Calculations on In(OH)F(H2O)–OIn(OH)2(H2O) + H2O (aqueous In–O cleavage, In2O3 cluster model) (3 further explicit waters, in pure water, hydrolysis) with r²SCAN-D4/SMD//B3LYP-D4 (remark: this method missed its lab check; the change with temperature is unreliable; the metal has fewer neighbors than in many solids, so may react far more easily than its film; the metal may hold too few waters; ωB97M-V's barriers on metals are below measured ones; forms with a further bridge, which can be much lower, were left out) yield a decadic logarithm of the Eyring–Polanyi rate per bond in s⁻¹ at 80 °C in neat water of 7.8 and a decadic logarithm of the Eyring–Polanyi rate per bond in s⁻¹ at 160 °C in neat water of 8.6.